Compound, Case, Theory, Remark, C_Q(⁷¹Ga) [MHz], Asymmetry parameter of the nuclear quadrupole interaction
non-crystalline InGaZnO₄, "Ga atom (with a share of the trapped electrons; neighbours O at 1.90, 1.90 and 1.91 Å; nearest metal Zn at 2.49 Å; 1.42 Å from the defect) at an O vacancy (charge 0; the missing O was bonded to 2 Ga and 2 Zn; nearest metals Ga at 1.4 Å, Zn at 1.6 Å, Zn at 2.3 Å, Ga at 2.4 Å and Zn at 3.5 Å)", LAK on r2SCAN geometries, such values missed their lab check; a learned potential made the glass, -16.8, 0.74